[rigid-ion Morse (force field)] tetragonal ordered ZrSi₀.₅Ge₀.₅O₄ (space group I4̄m2): single-crystal elastic constant C44 = 74.94 GPa, isotropic Poisson ratio (VRH) = 0.323, longitudinal sound speed in the polycrystalline material = 8.651 km/s, polycrystalline transverse sound velocity = 4.421 km/s, Debye temperature from elastic wave velocities = 655.8 K
[HISS] Ru₅Rh, (100)-oriented film, ~12 Å thick ({10-11} of the parent hexagonal lattice): average DOS within approximately ±0.2 eV of the Fermi level = 0.756 states/eV per atom
[DFT (r2SCAN)] Sc4BiSe3 (space group Pmmm): average DOS within approximately ±0.4 eV of the Fermi level = 0.582 states/eV per atom
[rev-vdW-DF2] 1T-TiSSe (space group P3m1), ultrathin sheet, number of layers: 1 (remark: doubtful: the k-mesh, or the interpolation on it, may be too coarse): average DOS within approximately ±0.2 eV of the Fermi level = 0.316 states/eV per atom
[PET-MAD-S 1.6 (machine-learned potential)] rhombohedral AuInBi (space group R3̄m): enthalpy of formation = -0.15 eV/atom
[DFT (PBEsol)] triclinic Pb₇SSe₂Te₄ (space group P1), Te-site Cl (site 4 of 4), 1/8 substitution: a = 4.441 Å, b = 9.894 Å, lattice constant c = 10.82 Å, average distance from the dopant site to its 6 nearest neighbors = 3.210 Å, relative variation of the volume per atom = -0.529 %
[DFT (r2SCAN)] rhombohedral TiGaF₆ (space group R3̄) (remark: doubtful: the run may have ended in a false, metastable or unconverged electronic or spin state): average DOS within approximately ±0.4 eV of the Fermi level = 0.355 states/eV per atom, DOS spin polarization near E_F = 100 %
[hybrid DFT (HSE06)] orthorhombic YRuRh₂C (space group Cmmm): average DOS within approximately ±0.4 eV of the Fermi level = 0.433 states/eV per atom